Simulation summary

At the DFT-PBEsol level, Ar on Ta's site at the 1/2⟨111⟩ 71° mixed dislocation in Ta (Im-3m) (Burgers vector 1/2⟨111⟩, line along ⟨111⟩, glide plane (110), one defect per 8.5 Å of line) shows an Ar nearest-neighbour distance in bulk of 2.61 angstrom and a Löwdin charge of Ar in the bulk of 0.53 e.